{"formula": "vacancy-compensated Y-doped Pca2₁ ZrO2, Y on 12.5% of cation sites and vacancies on 3.12% of O sites", "case": "single-domain (001) epitaxial film at -2% in-plane biaxial strain, single Zr28Y4O62 SQS, 1 ∥ long axis, 3 ∥ polarization defined relative to the fluorite phase", "xc": "GGA-PBEsol", "remark": "not checked against measurements; a more distorted form of the stress-free polar phase is lower; linear only in small strains; functionals disagree widely", "e33 piezoelectric coefficient [C m⁻²]": 0.70}
{"formula": "polar orthorhombic (Pca21) HfO2 with La on 3.12% of the cation sites and H on 1.56% of the anion sites", "case": "stress-free, one quasi-random Hf31LaO63H cell, single domain, axis 1 the long one and 3 along the polarization as counted from fluorite", "xc": "LDA", "remark": "not checked against measurements", "e33 piezoelectric coefficient [C m⁻²]": -1.49, "e31 piezoelectric coefficient [C m⁻²]": -1.29, "e32 piezoelectric coefficient [C m⁻²]": -1.35, "e15 piezoelectric coefficient [C m⁻²]": -0.17, "e24 piezoelectric coefficient [C m⁻²]": 0.67}
{"formula": "vacancy-compensated Tm-doped Pca2₁ ZrO2, Tm on 6.25% of cation sites and vacancies on 1.56% of O sites", "case": "σ = 0, Zr30Tm2O63 SQS (one configuration), monodomain, direction 1 = longest axis, direction 3 = +P defined from the fluorite structure", "xc": "r²SCAN", "remark": "not checked against measurements", "e33 piezoelectric coefficient [C m⁻²]": -1.27, "e31 piezoelectric coefficient [C m⁻²]": -1.49, "e32 piezoelectric coefficient [C m⁻²]": -1.72, "e15 piezoelectric coefficient [C m⁻²]": -0.22, "e24 piezoelectric coefficient [C m⁻²]": 0.71}
{"formula": "Ca-doped wurtzite ZnS with Ca on 41.7% of cation sites", "case": "fully relaxed, single Zn28Ca20S48 SQS, single domain", "xc": "GGA-PBEsol", "remark": "not checked against measurements", "e33 piezoelectric coefficient [C m⁻²]": 1.17, "e31 piezoelectric coefficient [C m⁻²]": -0.18, "e15 piezoelectric coefficient [C m⁻²]": -0.09, "piezoelectric modulus e31,f of a laterally clamped film [C m⁻²]": -0.92}